First-principles data

PBE gives HfPdBi (I4mm) a lowest optical phonon at the zone centre (negative if imaginary) of 48.78 cm⁻¹.
PET-OMAD-S (machine-learned potential) gives Zr3MoC4 (C2/m) a lowest optical phonon at the zone centre (negative if imaginary) of 134.8 cm⁻¹.
MACE-MPA-0 (machine-learned potential) predicts that InBP2 (R3m) has a lowest optical phonon at the zone centre (negative if imaginary) of 83.08 cm⁻¹.
LDA gives PdBiSb (P-1) a lowest optical phonon at the zone centre (negative if imaginary) of 53.04 cm⁻¹.
PET-MAD-S 1.6 (machine-learned potential) predicts that Ga2Al3PAs4 (I-4m2) has a lowest optical phonon at the zone centre (negative if imaginary) of 63.63 cm⁻¹.
PBE+D3(BJ) gives MgSn5O6 (Pmm2) a lowest optical phonon at the zone centre (negative if imaginary) of 50.61 cm⁻¹.
PET-OMat-S (machine-learned potential) predicts that TaNbN2 (P-6m2) has a lowest optical phonon at the zone centre (negative if imaginary) of 169.0 cm⁻¹.
MACE-MPA-0+D3(BJ) (machine-learned potential) gives NaSc2AgO4 (C2/m) a lowest optical phonon at the zone centre (negative if imaginary) of 20.54 cm⁻¹.
PBE gives LaLuO3 (P21/m) a lowest optical phonon at the zone centre (negative if imaginary) of 78.26 cm⁻¹.
PBE predicts that scandium orthoaluminate (R3c) has a lowest optical phonon at the zone centre (negative if imaginary) of 230.3 cm⁻¹, a mean electronic relative permittivity of 4.197, a long-wavelength refractive index (mean over directions) of 2.049 and a birefringence (extraordinary less ordinary index) of -0.061.
EAM (force field) gives CoPd2Ni3 (Amm2) a lowest optical phonon at the zone centre (negative if imaginary) of 128.7 cm⁻¹.
PET-OMAD-S+D3(BJ) (machine-learned potential) gives In5GaSe6 (Cm) a lowest optical phonon at the zone centre (negative if imaginary) of 39.15 cm⁻¹.
PET-OMat-S (machine-learned potential) predicts that Fe2PtPd (Pmmm) has a lowest optical phonon at the zone centre (negative if imaginary) of 102.9 cm⁻¹.
PET-OMat-S (machine-learned potential) gives SnGe4Se2Te3 (Cm) a lowest optical phonon at the zone centre (negative if imaginary) of 39.91 cm⁻¹.
PET-OMAD-S+D3(BJ) (machine-learned potential) gives Zn2NCl (P3m1) a lowest optical phonon at the zone centre (negative if imaginary) of 56.44 cm⁻¹.
PBE gives FeNiSe2 (P-3m1) a lowest optical phonon at the zone centre (negative if imaginary) of 80.97 cm⁻¹.
MACE-MPA-0 (machine-learned potential) predicts that TiIrO4 (Cmmm) has a lowest optical phonon at the zone centre (negative if imaginary) of -174.2 cm⁻¹.
EAM (force field) predicts that AgAl6 (R-3) has a lowest optical phonon at the zone centre (negative if imaginary) of 112.4 cm⁻¹.
PBEsol predicts that MgAl4 (P-1) has a lowest optical phonon at the zone centre (negative if imaginary) of 126.9 cm⁻¹.
MACE-MPA-0 (machine-learned potential) gives InAl2P2As (P3m1) a lowest optical phonon at the zone centre (negative if imaginary) of 55.82 cm⁻¹.
SevenNet-l3i5 (machine-learned potential) gives HfNb2TiC4 (C2/m) a lowest optical phonon at the zone centre (negative if imaginary) of 117.3 cm⁻¹.
PET-OMat-S (machine-learned potential) gives CoCuAl2 (P4/mmm) a lowest optical phonon at the zone centre (negative if imaginary) of 148.7 cm⁻¹.
PET-OMAD-S (machine-learned potential) predicts that Ge2SbAuTe5 (P3m1) has a lowest optical phonon at the zone centre (negative if imaginary) of 25.31 cm⁻¹.
PBEsol gives SnGe2SeTe2 (P3m1) a lowest optical phonon at the zone centre (negative if imaginary) of 62.09 cm⁻¹.